When a (0001)-oriented slab of Ag3In3Mg (≈11-Å-thick layer with the outermost In substituted by Sn, indices in the ordered crystal's lattice basis) is calculated with DFT-PBEsol, the WF is 4.5 eV.
When an ultrathin sheet of HfTe2 (space group R-3m) (1-layer-thick film) is calculated with HSE06+D3(BJ) (remark: doubtful), the theoretical lowest direct bandgap is 1.158 eV.